Simulation summary

crystal; symmetry; case; theory; result
SrPd2GaSn(100) surface; P4/nmm; 4.6 Å film; r²SCAN; surface energy σ 0.8 J/m^2
Rh3Al(100) surface; I4/mmm; 7.6 Å film; GGA-PBEsol; theoretical bandgap energy 0.0 eV
Cs2UBr6; Fm-3m; -; rMS-RPBEl; magnetic moment per atom 0.2 μB/atom
Ba3SrZr2S4Te4; Amm2; -; HSE; theoretical bandgap energy 0.6 eV